Calculated properties

[DFT (PBEsol)] bare buckled-dimer Si(100)-p(2×2) surface, band of the Si-O stretch of O bonded to Mo and Si (mixed with the Mo-O stretch of O bonded to Mo and Si; one mode per cell) at the reacting site after the step MoO2Cl2 → MoO2Cl* + Cl*, 1.2 nm² supercell (remark: not checked against measurements; the product may have lower forms): IIR per cell (E ⊥ surface) = 13 km/mol